Computed values

At the RPBE level, C diffusion along the Σ9 (221)[1-10] symmetric tilt grain boundary in fcc Rh (remark: the same calculation in r2SCAN missed its lab check) shows an interstitial C migration energy along [1-10] of 0.46 eV and an interstitial C migration energy along [11-4] of 1.66 eV.